Computed values

Within RPBE on rescaled rev-vdW-DF2 geometries, inward diffusion of H at the TiN(100) surface (9.8 H/nm² (7/cell), weakest-bound adatom, surface → subsurface (≤ 2.15 Å deep), most stable site of each, rest on the surface) (remark: not checked against measurements; metastable, as a structure with two adatoms bonded lies lower; the saddle leads to a state with another adatom moved; not the effective barrier, as the route passes a lower minimum that would trap the atom) is found to have an energy of the saddle point relative to the starting site, without zero-point energy of 1.56 eV. a V_O–H pair near the monoclinic HfO2(001)/amorphous SiO2 heterointerface (0.8 Å from interface 2, on the monoclinic HfO2 side) was studied in HSE06 hybrid DFT (remark: one site in one model; shallow levels aren't counted; the passivant doesn't stay bonded at the defect; includes a wider rearrangement of the stack; its depth differs with its charge), where its stable charge state with the Fermi level at the VBM of monoclinic HfO2 equals 3 e and its stable q for EF = CBM of monoclinic HfO2 equals -1 e. Within r2SCAN meta-GGA, O_i near the a-HfO2/a-Al2O3 interface (1.5 Å deep in the amorphous Al2O3 measured from interface #1, number of bonds: 2 to O for charge +2 e, 2 to Al and 1 to Hf for charge -2 e) (remark: one site in one model; a metastable level in HSE06; not converged with the cell's size; the same calculation in HSE06 missed its lab check) is found to have a (0/-1) charge transition level above the VBM of amorphous HfO2 of 1.70 eV. SiMe3(NMe2) adsorbed on bare amorphous HfO2 (coverage 0.84 per nm², intact) was studied in RPBE-D3//r2SCAN+rVV10 (remark: not checked against measurements; one small patch, and a learned potential made the glass), where its adsorption energy (negative if bound) equals -1.56 eV. The Be-Be pair (BeC–BeC) in diamond (C) (charge 0, spin 1, about C3v symmetry, nucleus: Be with 6 C at 1.60 to 2.04 Å and 1 Be at 1.86 Å, part of the defect, 3.12 Å from the atom with the most spin) was studied in HSE06 hybrid DFT, where its principal ⁹Be hyperfine coupling smallest in magnitude equals -0.15 MHz, its ⁹Be hyperfine tensor principal value intermediate in absolute size equals -0.15 MHz and its ⁹Be hyperfine tensor principal value of greatest absolute size equals 1.35 MHz. intermediate 1 for Si-N cleavage of Si(NH2)3-NH2 (Si3N4 cluster model) by H3PO4 in aqueous solution (4 further explicit waters, etchant at 1 mol/L, associative path; at this point: adduct) was studied in ωB97M-V/SMD//B3LYP-D4, where its Wiberg bond order between the central Si and the leaving N equals 0.84, its IAO-derived charge of the silicon center equals 1.73 e, its IAO-derived partial atomic charge on the N being displaced equals -1.04 e and its Wiberg bond order of the new Si–O bond equals 0.44. Within RPBE on r2SCAN geometries, Co diffusing by the vacancy mechanism in Ir1 O2 (space group #136) (substitutional on the Ir site, paired with V_Ir) is found to have a Co magnetic moment at the saddle point of 2.33 Bohr magnetons. Within r2SCAN meta-GGA, oxygen vacancy in amorphous In–Sc–O (In:Sc = 5:1) (site mean, EF set to the CBM, μ = ½E(O2)) (remark: a learned potential made the glass; not checked against measurements; at some sites another trap is over 1 eV lower) is found to have an energy of formation for charge state 0 of 3.83 eV. an adlayer of atomic O on Al/Cu-terminated η2-CuAl(001) (axes b < c < a) (1.23 nm² cell) was studied in optB88-vdW//rev-vdW-DF2 (remark: not checked against measurements; the surface itself rearranges), where its average formation energy per adsorbed species at 8.1 per square nanometre, relative to O2 in the gas phase equals -4.19 eV. Within r2SCAN molecular dynamics, one impact of a neutral 25 eV Kr atom on Si0.5Ge0.5(100)-2×1 passivated with one chlorine atom per dimer atom (impinging along the normal, aimed 0.1 Å from the highest Si, with the line 0.64 Å from an Cl atom 1.9 Å over the top and 0.10 Å from an Si atom in the top level, surface at 0 K, depths below the host's highest atom (above it negative)) (remark: one trajectory, not a mean) is found to have a projectile kinetic energy Ek at time 1.3 fs of 25.02 eV, a projectile kinetic energy Ek at time 9.8 fs of 24.96 eV, a projectile kinetic energy Ek at time 18.5 fs of 24.08 eV, a projectile kinetic energy Ek at time 27.5 fs of 19.03 eV, a projectile kinetic energy Ek at time 33.7 fs of 12.48 eV and a projectile kinetic energy Ek at time 40.4 fs of 7.69 eV. Within r2SCAN meta-GGA, a Ga atom (neighbours O at 1.83, 1.84 and 1.87 Å; H at 1.59 Å; nearest metal Ga at 2.90 Å; 1.59 Å from the defect) at an O vacancy holding one H (charge +1; as H on metal; the missing O was bonded to 2 Ga and 1 Zn; nearest metals Ga at 1.7 Å, Zn at 2.0 Å, Ga at 2.5 Å, Zn at 2.9 Å and Ga at 3.1 Å) in amorphous Ga-Zn oxide (Ga:Zn = 2:1) (remark: such values missed their lab check; a learned potential made the glass; includes a lasting rearrangement of the glass) is found to have a ⁷¹Ga C_Q of 12.7 MHz and a quadrupole asymmetry parameter η of 0.16. Within r2SCAN meta-GGA, the Si-Be pair (SiGa–BeGa) in alpha-GaN (charge 0, atom: Si with 4 N at 1.75 to 1.81 Å, part of the defect) is found to have a ground-state q_Bader(Si) of 3.03 e. bulk GaSb (F-43m) in which 3.12% of the antimony sites are occupied by germanium (impurity density 5.5×10²⁰ cm⁻³) (periodically arranged neutral impurities, cell dimensions from r2SCAN+rVV10 for the undoped crystal, no spin-orbit interaction) was studied in LAK on r2SCAN geometries (remark: not checked against measurements), where its p/NA equals 1. The Hf-C pair (HfSi–CSi) in β-Si3N4 (space group #176) (spin-polarized, total moment 0 μB at charge state 0 and 1 μB at charge state -1) was studied in DD-r2SCAN, where its transition level ε(0/1−) measured from the VBM equals 3.94 eV and its transition level ε(0/1−) measured down from the CBM equals 3.01 eV. Within PBE0-D3(BJ)//ωB97X-D3(BJ), the gas-phase protolysis WBr5 + (CH3)2NNH2 → W(CH3N(CH3)NH)Br4 + HBr (remark: the same calculation in ωB97M-V missed its lab check on activation energies; strong spin-orbit coupling is left out) is found to have an activation enthalpy ΔH‡ at 298 K for the doublet pathway from isolated reactants of -34.4 kJ/mol. gaseous Ge(OH)4 (name: tetrahydroxygermane) was studied in binary-encounter-Bethe (BEB) theory on G0W0 levels//ωB97X-D3(BJ) (remark: not checked against measurements), where its total electron-impact ionization cross section at 200 eV equals 9.02 Å², its total electron-impact ionization cross section at 500 eV equals 5.59 Å² and its total electron-impact ionization cross section at 1000 eV equals 3.46 Å².